Calculated properties

a (10-10)-oriented ordered Sn0.5Ge0.5 surface (space group P63mc) (3.7 Å thick hydrogen-passivated film) was studied in DFT-r2SCAN, where its IP equals 4.95 eV. a (010)-oriented niobium diantimonide surface (space group C2/m) (3.6-Å-thick slab) was studied in DFT-PBEsol, where its ⟨d_NN⟩ equals 2.653 angstrom, its extent of the slab's atomic coordinates along the surface normal equals 3.170 angstrom and its shortest interatomic distance equals 2.647 angstrom. The neutral Ga_Al defect in Ga2AlPAs2 (space group Imm2) (30-atom supercell, elemental reference states) was studied in DFT-PBE, where its ΔE_f equals 0.34 eV. wurtz-stannite Li2CdSnS4 was studied in PET-OMAD-S (machine-learned potential), where its enthalpy of formation equals -0.87 eV per atom. Within DFT (LDA), a two-dimensional crystal of silver tetrachloroaluminate (space group C2/m) (layer count 2) is found to have an IP of 6.69 eV. In experiments on bulk ZnS (6H, P63mc), the band gap is 3.84 eV. a (10-10)-oriented 6H-zinc sulfide surface (11.1-Å-thick slab) was studied in HSE06@PBE, where its calculated energy band gap equals 2.00 eV. In the lab, ZrCl2 (phase not stated) shows a formation enthalpy of -120 kcal/mol, or -1.73 eV/atom (single crystal, 298.15 K). 3R-zirconium dichloride was studied in DFT (LDA) (remark: doubtful: it includes the strain energy of another functional's geometry), where its enthalpy of formation equals -2.08 eV per atom. Within r2SCAN+D4, a (001)-oriented beta-lithium sulfate surface (8.0-Å-thick slab) (remark: doubtful: it includes the strain energy of another functional's geometry) is found to have an E_surf of 0.37 J m-2. a (001)-oriented rock-salt zirconium nitride surface (6.9-Å-thick slab) was studied in DFT-PBEsol (remark: doubtful: it includes the strain energy of another functional's geometry), where its E_surf equals 1.73 J m-2. Cd2Zn2SeS3 (space group Fmm2) was studied in DFT-PBEsol, where its mass per unit volume equals 4.862 g cm⁻³, its ⟨d_NN⟩ equals 2.397 angstrom, its a equals 7.933 angstrom, its b-axis lattice constant equals 7.987 angstrom, its unit-cell edge length c equals 11.45 angstrom and its mean bond length at the S site for 4-fold coordination equals 2.430 angstrom. RuNiSi4 (space group P4/mmm) was studied in DFT-PBE, where its wavenumber of the lowest-lying optical phonon at the Brillouin zone centre (negative if imaginary) equals 123.6 cm^-1. The Zr_In defect in ordered Sc0.5In0.5N (space group R-3m) (+1.6% biaxial strain in the (0001) plane (cubic {111}), 1 in 7 substituted) was studied in DFT-r2SCAN (remark: doubtful), where its total spin magnetic moment of the cell equals 0.001 μ_B and its maximum local spin moment equals 0.000 μ_B. Within HSE06@PBE, a (11-20)-oriented ordered In0.5Al0.5N surface (space group P3m1) (9.9-Å-thick slab) is found to have an E_vac − E_CBM of 3.98 eV. Within HSEsol, a (11-20)-oriented In2Ga2AlAs5 surface (space group R3m) (8.4-Å-thick slab) is found to have a calculated smallest direct gap of 1.665 eV. When NbSi2 (P6222) is measured, the formation enthalpy is -0.464 eV/atom (298 K). Within DFT-PBE, C40 NbSi2 (space group P6222) (remark: doubtful: it includes the strain energy of another functional's geometry) is found to have an enthalpy of formation of -0.56 eV per atom. Within BLYP, a (100)-oriented Hf4AuZn surface (space group C2/m) (22.7-Å-thick slab) is found to have a DOS near E_F (about ±0.2 eV) of 1.017 states/eV per atom. The Cd_Sc defect in LuScSi2O7 (space group C2) (site fraction 1/4) was studied in DFT-r2SCAN (remark: doubtful: it includes the strain energy of another functional's geometry), where its ΔE_sub equals 8.66 eV. ordered Hf0.25Zr0.75N (space group R-3m) was studied in DFT-PBE, where its DOS near E_F (about ±0.4 eV) equals 0.305 states/eV per atom. Experiment gives Ag (Fm-3m) a mean surface energy of 1.1 J/m² (solid-vapour, at the melting point). Within EAM (force field), a (0001)-oriented hcp silver surface (12.0-Å-thick slab) is found to have an E_surf of 0.62 J m-2. Within DFT (LDA), the neutral C_Si defect (site 5 of 5) in Si5C3Ge2 (space group R3m) (supercell size: 30 atoms) is found to have a DOS near E_F (about ±0.4 eV) of 0.216 states/eV per atom. a (100)-oriented TaW surface (space group Cmmm) (4.9-Å-thick slab) was studied in DFT-PBE, where its workfunction equals 3.72 eV. A two-dimensional crystal of molybdenum disulfide was studied in DFT (LDA), where its a equals 3.119 angstrom and its vertical height h between the lowest and highest atoms equals 3.107 angstrom. Within PET-OMAD-S (machine-learned potential), the neutral V_Te defect (site 2 of 4) in ordered W0.5Mo0.5Te2 (space group P21/m) (24-atom supercell, elemental reference states) (remark: doubtful: it includes the strain energy of another functional's geometry) is found to have a ΔE_f of 2.10 eV. Within DFT-PBE, Ag4SO (space group P-43m) is found to have a volume of 22.2 Å3/atom.